Computed values

At the r2SCAN level, ThTaN3 in Pm-3m shows a total magnetic moment per atom of 0.00 μ_B/atom. At the r2SCAN level, the tetragonal AcCoSi$_3$ (103) surface in I4mm, #107 (no spin) shows an E$_{surf}$ of 1.31 J/m². According to HSE06, Be8Se3S5 in Cm has a theoretical band gap of 4.25 eV. At the r2SCAN level, tetragonal Ti$_2$PdBi in I4/mmm, #139 shows a volume per atom of 22.3 Å³/atom.